Simulation summary

According to MACE-MPA-0 (machine-learned potential), RuBiSb in P2_1/c has a formation energy from the elements of -0.1 eV per atom.
At the SevenNet-0 (machine-learned potential) level, Fe2Ga2S5 in P-3m1 (remark: not the ground state; doubtful: it includes the strain energy of another functional's geometry) shows a formation energy from the elements of -0.4 eV per atom.
At the rVV10 level, Ta2W2MoS10 in Cm shows a formation energy from the elements of -1.0 eV per atom.
According to PBEsol+D3(BJ)+SOC, NaBaAgSnSe4 in I-4 has a formation energy from the elements of -0.9 eV per atom.
According to PET-OMat-S (machine-learned potential), Ti2Co2Pd in P4/mbm has a formation energy from the elements of -0.4 eV per atom.
At the r²SCAN level, InAu2SnBi in C2/m shows a formation energy from the elements of -0.1 eV per atom.
According to r2SCAN+SOC, Zr2TiC2 in C2/m (remark: doubtful: it includes the strain energy of another functional's geometry) has a formation energy from the elements of -0.9 eV per atom.
At the r2SCAN-L level, Ta2Ru in P4/mmm (remark: doubtful: it includes the strain energy of another functional's geometry) shows a formation energy from the elements of -0.3 eV per atom.
At the rVV10 level, Pd2SeTe3 in P2_1 shows a formation energy from the elements of -0.2 eV per atom.
At the rev-vdW-DF2 level, ZrSnMoSe6 in P-31c shows a formation energy from the elements of -0.6 eV per atom.
At the r²SCAN level, KPbBr3 in Cmcm shows a formation energy from the elements of -1.6 eV per atom.
At the r2SCAN+rVV10 level, Ti5Si in Cmmm shows a formation energy from the elements of -0.3 eV per atom.
At the MACE-MPA-0 (machine-learned potential) level, Nb6Ta4MoTi in Imm2 shows a formation energy from the elements of 0.0 eV per atom.
At the GGA-PBEsol level, Hf2Co7NiGa6 in Fmm2 shows a formation energy from the elements of -0.4 eV per atom.
At the r²SCAN level, BaSrMgZnN in Pmmm shows a formation energy from the elements of -0.3 eV per atom.
According to r2SCAN-L, Sc8Mg3ZnGa4 in Pm-3m (remark: doubtful: it includes the strain energy of another functional's geometry) has a formation energy from the elements of -0.4 eV per atom.